When AlB₃O₆ (P6₃/mmc, hexagonal) is calculated with HSE, the theoretical least direct gap is 7.06 eV. We ran r²SCAN+rVV10 on Ca₄Sn₃Te₇ (R3̄m, rhombohedral) and found that its bulk modulus is 44 GPa.